First-principles data

## Mn2Fe4AlIn5 (I4/mmm)
LDA results
remark: doubtful: it includes the strain energy of another functional's geometry
formation energy referenced to the P4/mmm phases of MnFe2Al3 and MnFe2In3: 23.56 meV/atom